Computed values

When Mg2Pd5Au2 (C2/m) is calculated with r²SCAN, the interband contribution to ε2 at 0.5 eV is 89, the interband contribution to ε2 at 0.75 eV is 50, the interband contribution to ε2 at 1 eV is 32, the interband contribution to ε2 at 1.25 eV is 26, the interband contribution to ε2 at 1.5 eV is 24 and the interband contribution to ε2 at 2 eV is 17.
When Ti2Ru (Cmcm) is calculated with r²SCAN, the interband contribution to ε2 at 0.5 eV is 59, the interband contribution to ε2 at 0.75 eV is 38, the interband contribution to ε2 at 1 eV is 26, the interband contribution to ε2 at 1.25 eV is 30, the interband contribution to ε2 at 1.5 eV is 32 and the interband contribution to ε2 at 2 eV is 29.
When C40 tantalum disilicide (P6222) is calculated with r²SCAN, the interband contribution to ε2 at 3 eV is 23 and the interband contribution to ε2 at 5 eV is 19.
When Sr2PdCu2 (C2/c) is calculated with r²SCAN, the interband contribution to ε2 at 3 eV is 8.3 and the interband contribution to ε2 at 5 eV is 4.1.
We ran r²SCAN on MnRh3Ga4 (P4/mmm) and found that its interband contribution to ε2 at 3 eV is 13 and its interband contribution to ε2 at 5 eV is 6.3.
When LaY4Te5 (Immm) is calculated with r2SCAN+rVV10, the interband contribution to ε2 at 0.5 eV is 7.6, the interband contribution to ε2 at 0.75 eV is 3.6, the interband contribution to ε2 at 1 eV is 2.6, the interband contribution to ε2 at 1.25 eV is 2.3, the interband contribution to ε2 at 1.5 eV is 2.6 and the interband contribution to ε2 at 2 eV is 2.8.
We ran r²SCAN on ScGe3 (Cmcm) and found that its interband contribution to ε2 at 0.5 eV is 69, its interband contribution to ε2 at 0.75 eV is 45, its interband contribution to ε2 at 1 eV is 39, its interband contribution to ε2 at 1.25 eV is 37, its interband contribution to ε2 at 1.5 eV is 37 and its interband contribution to ε2 at 2 eV is 26.
When Sc4Rh2PdGa (R-3m) is calculated with r²SCAN, the interband contribution to ε2 at 3 eV is 9.2 and the interband contribution to ε2 at 5 eV is 13.